DFT results

| Crystal | Space group | Case | Functional | Remark | Result |
|---|---|---|---|---|---|
| α-cristobalite SiO2(101) with 4.9 single Si-OH groups per nm² | - | reaction O-H* + Co(acac)3 → O-Co(acac)2* + Hacac (first ligand exchange), 1.63 nm² cell | rev-vdW-DF2//r2SCAN+rVV10 | not checked against measurements; a structure isn't fully relaxed | ΔE_rxn from the separated reactants to the separated products, at the most favourable site found 0.09 eV |
| polar orthorhombic HfO2 | Pca21 | Ti-for-Hf substitution (Ti_{Hf}), charge -2, spin 1, about C1 symmetry, nucleus: Hf with 7 O at 2.06 to 2.22 Å, 3.45 Å from the atom with the most spin | PBEsol on HSE06 geometries | hardly checked against measurements for such a metal; the electron may be partly the host's own; the isotropic part lacks core polarization | isotropic component of the ¹⁷⁷Hf hyperfine tensor 5.60 MHz; ¹⁷⁷Hf dipolar HFC A_dip (A∥ = A_iso + 2A_dip) -0.28 MHz |